formula	space group	case	theory	energy relative to the unstrained cell [meV/atom]	uniaxial stress, positive in tension [GPa]
monoclinic GeSi5	C2/m	uniaxial strain ε = -4.5% along [010]	Tersoff (force field)	18.07	-6.015